compound & symmetry & theory & remark & magnetic moment [μB/atom] \\
\hline
orthorhombic InGaTeS₂ & Cmc2₁ & r²SCAN+rVV10 & - & 0.00 \\
SrV3O8 & C2/m & r²SCAN+U & the magnetic order is undecided & 0.08 \\
tetragonal CsCaBi & P4/nmm & DFT-r2SCAN & - & 0.00 \\
V3Si2O8 & P21/c & DFT-HSE06 & - & 0.00 \\
cubic Fe₄AlSn & F4̄3m & DFT-r2SCAN & - & 1.75 \\
cubic Mn₂RuSi & F4̄3m & DFT-r2SCAN & - & 0.00 \\
hexagonal NaBaAs & P6̄2m & DFT-r2SCAN & - & 0.00 \\
CdAl4As4S & Cm & r²SCAN+rVV10 & - & 0.00 \\
RbCoF3 & P63/mmc & DFT-r2SCAN & the magnetic order is undecided & 0.00 \\
LaThN2 & R-3m & DFT-r2SCAN & - & 0.00 \\
trigonal GeSb₄Se₄ & P3̄m1 & r²SCAN+rVV10 & - & 0.00 \\
orthorhombic Fe₃PbGe₂ & Cmmm & DFT-r2SCAN & - & 0.00 \\
rhombohedral ScHf₃N₄ & R3̄m & DFT-r2SCAN & - & 0.00 \\
rhombohedral strontium nitride bromide & R3̄m & DFT-r2SCAN & - & 0.00 \\
LiCa2 & P4/nmm & DFT-r2SCAN & - & 0.00 \\
Ba2NF & R-3m & DFT-r2SCAN & - & 0.00 \\